According to r²SCAN+D3(BJ)+SOC, La2AgAuSi2 (space group C2/m) (remark: doubtful: it includes the strain energy of another functional's geometry) has an energy of formation of -0.8 eV per atom.
According to HSE06 hybrid DFT, Zr$_{4}$NiGa (space group P4/mcc, no. 124) (remark: doubtful: it includes the strain energy of another functional's geometry) has an energy of formation of -0.4 eV per atom.
According to SevenNet-l3i5 (machine-learned potential), Ni$_{2}$AlGe$_{3}$ (space group C222$_{1}$, no. 20) has an energy of formation of -0.3 eV per atom.
According to r²SCAN-L, YScCu$_{2}$ (space group P4/mmm, no. 123) (remark: doubtful: it includes the strain energy of another functional's geometry) has an energy of formation of -0.2 eV per atom.
According to rev-vdW-DF2, Sb$_{2}$TeSe$_{2}$ (space group C2/m, no. 12) has an energy of formation of -0.2 eV per atom.
At the HSE06 hybrid DFT level, Ca$_{3}$VN$_{3}$ (space group Cmcm, no. 63) shows an energy of formation of -1.1 eV per atom.
At the vdW-DF2 level, Pd$_{2}$Ge$_{3}$ (space group Pnma, no. 62) (remark: doubtful: it includes the strain energy of another functional's geometry) shows an energy of formation of -0.1 eV per atom.
According to DFT-LDA, SrIn5 (space group P6/mmm) (remark: doubtful: it includes the strain energy of another functional's geometry) has an energy of formation of -0.3 eV per atom.
At the r2SCAN meta-GGA level, Cs$_{2}$TcFCl$_{5}$ (space group I4mm, no. 107) shows an energy of formation of -1.7 eV per atom.
At the MACE-MPA-0+D3(BJ) (machine-learned potential) level, a sheet of Sb$_{4}$SeTe$_{5}$ (space group P2/m, no. 10) (1-layer-thick film) shows an energy of formation of -0.1 eV per atom.
At the r2SCAN meta-GGA level, MgZn$_{4}$S$_{4}$Te (space group R3m, no. 160) shows an energy of formation of -1.0 eV per atom.
According to DFT (PBEsol), ScHf$_{2}$Al$_{3}$ (space group Imma, no. 74) has an energy of formation of -0.4 eV per atom.
According to DFT (PBEsol), Ba$_{2}$SiSe$_{5}$ (space group Cm, no. 8) has an energy of formation of -1.2 eV per atom.
According to mBEEF, Ga$_{5}$AlN$_{2}$As$_{4}$ (space group Cm, no. 8) (remark: doubtful: it includes the strain energy of another functional's geometry) has an energy of formation of -0.3 eV per atom.
At the HSE06 hybrid DFT level, In$_{3}$GaScAlP$_{6}$ (space group C2, no. 5) shows an energy of formation of -0.5 eV per atom.
According to r2SCAN meta-GGA, PdAg$_{4}$Sn (space group C2/m, no. 12) has an energy of formation of -0.1 eV per atom.
According to SCAN, Mg$_{2}$CdY$_{3}$Au$_{2}$Ag (space group Amm2, no. 38) (remark: doubtful: it includes the strain energy of another functional's geometry) has an energy of formation of -0.8 eV per atom.
According to DFT (PBEsol), CdZn$_{4}$S$_{3}$Se$_{2}$ (space group I$\bar{4}$m2, no. 119) has an energy of formation of -0.7 eV per atom.
At the vdW-DF3-opt1 level, a sheet of Hf4TiSSe9 (space group Cm) (1 layer) shows an energy of formation of -1.3 eV per atom.
According to DFT-LDA, AuAg$_{2}$Sn (space group I$\bar{4}$m2, no. 119) (remark: doubtful: it includes the strain energy of another functional's geometry) has an energy of formation of 0.0 eV per atom.
According to r2SCAN meta-GGA, Ir$_{3}$Rh$_{3}$Al$_{8}$ (space group Pm, no. 6) has an energy of formation of -1.0 eV per atom.
At the r²SCAN+D3(BJ) level, W$_{3}$ZrS$_{6}$Te$_{2}$ (space group Imm2, no. 44) shows an energy of formation of -0.9 eV per atom.
According to r2SCAN meta-GGA, GdPd2SiGe (space group Cmcm) has an energy of formation of -0.9 eV per atom.
According to LAK, BaLiBiTe$_{3}$ (space group P2$_{1}$/m, no. 11) (remark: doubtful: it includes the strain energy of another functional's geometry) has an energy of formation of -1.0 eV per atom.